The reaction Ga-O-H* + HfCl4 → Ga-O-HfCl3* + HCl (next cycle's ligand exchange; following O-H* + GaMe3 → O-GaMe2* + CH4 and then O-GaMe2* + H2O → O-GaMe(OH)* + CH4 and then O-GaMe(OH)* + H2O → O-Ga(OH)2* + CH4; the grafted Ga is bonded to one O and one OH of the surface) on silanol-terminated SiO2(101) in the α-cristobalite structure, αOH = 4.9 OH/nm² (single silanols only) (1.63 nm² cell) was studied in r²SCAN+rVV10, where its Bader charge of the reacting O atom at the transition state equals -1.28 e, its Bader charge of the reacting H atom at the transition state equals 0.36 e, its Bader charge of the reacting Hf atom at the transition state equals 2.55 e and its Bader charge of the reacting Cl atom at the transition state equals -0.34 e.